Compound  Symmetry  System  Theory  Remark  Result
diamond cubic Si  Fd-3m  W on Si's site, charge 0, spin 1, about Td symmetry, nucleus: W with 4 Si at 2.44 to 2.45 Å, part of the defect and with the most spin  DD-PBE0 on HSE06 geometries  -  net unpaired spin inside the atomic Voronoi polyhedron 1.504 electrons
beta-silicon nitride  -  N on the Si site, charge -2, spin 1/2, about C1 symmetry, nucleus: Si with 4 N at 1.72 to 1.78 Å, 2.6 Å from the atom with the most spin  PBEsol on HSE06 geometries  -  net unpaired spin inside the atomic Voronoi polyhedron 0.012 electrons
alpha-quartz SiO2  P3221  C on O's site next to N on O's site, charge 0, spin 1/2, about C1 symmetry, nucleus: Si with 3 O at 1.62 to 1.64 Å and 1 C at 1.86 Å, 1.86 Å from the atom with the most spin  PBEsol on HSE06 geometries  -  net unpaired spin inside the atomic Voronoi polyhedron 0.025 electrons
4H-silicon carbide  P6_3mc  Fe substituting for Si, 4H polytype, charge +1, spin 3/2, on the hexagonal site of Si, about C3v symmetry, nucleus: Si with 4 C at 1.87 to 1.89 Å, 3.13 Å from the atom with the most spin, mean of 3 alike  HSE06  the ground state is unsure  net unpaired spin inside the atomic Voronoi polyhedron 0.021 electrons; local s-channel spin population (PAW-sphere projection) 0.004 electrons; atomic p spin population ρp (PAW sphere) 0.010 electrons
sinoite (disilicon dinitride oxide)  -  H-P pair (H_i–P_Si), charge -1, spin 1/2, about C1 symmetry, nucleus: Si with 1 O at 1.64 Å and 3 N at 1.70 to 1.72 Å, 2.73 Å from the atom with the most spin  HSE06  this charge is never the stable one  net unpaired spin inside the atomic Voronoi polyhedron 0.008 electrons; local s-channel spin population (PAW-sphere projection) 0.002 electrons; atomic p spin population ρp (PAW sphere) 0.003 electrons; d contribution to the site's PAW-sphere spin magnetisation 0.001 electrons
baddeleyite-type hafnium dioxide  -  F-Al pair (F_O–Al_Hf), charge +1, spin 1/2, on the O site with 3 Hf at a mean 2.08 Å, about C1 symmetry, nucleus: O with 3 Hf at 2.05 to 2.15 Å, 2.67 Å from the atom with the most spin  r2SCAN on HSE06 geometries  a lower, rearranged state exists  net unpaired spin inside the atomic Voronoi polyhedron 0.085 electrons
zinc-blende SiGe  F-43m  vacancy of Si, an ordered alloy, charge -3, spin 1/2, about C2v symmetry, nucleus: Si with 4 Ge at 2.41 to 2.47 Å, 2.47 Å from the atom with the most spin, mean of 2 alike  r2SCAN on HSE06 geometries  -  net unpaired spin inside the atomic Voronoi polyhedron 0.067 electrons
IGZO  P2/m  Si-N pair (Si_Ga–N_O), Ga and Zn ordered in rows, charge +1, spin 1/2, on the O site with 2 Ga and 2 Zn at a mean 2.03 Å, about C1 symmetry, nucleus: Si with 3 O at 1.64 to 1.69 Å and 1 N at 1.76 Å, part of the defect, 1.76 Å from the atom with the most spin  r2SCAN on HSE06 geometries  -  net unpaired spin inside the atomic Voronoi polyhedron -0.007 electrons
rutile stannic oxide  -  N substituting for O, charge +2, spin 1/2, about C1 symmetry, nucleus: Sn with 6 O at 1.99 to 2.29 Å, 3.3 Å from the atom with the most spin  r2SCAN on HSE06 geometries  this charge is never the stable one  net unpaired spin inside the atomic Voronoi polyhedron 0.008 electrons
zircon-type hafnium orthosilicate  -  Hf monovacancy, charge +2, spin 1, about C2 symmetry, nucleus: Hf with 8 O at 2.04 to 2.39 Å, 2.34 Å from the atom with the most spin, mean of 2 alike  HSE06  the state is in doubt  net unpaired spin inside the atomic Voronoi polyhedron -0.010 electrons; atomic p spin population ρp (PAW sphere) -0.001 electrons; d contribution to the site's PAW-sphere spin magnetisation -0.009 electrons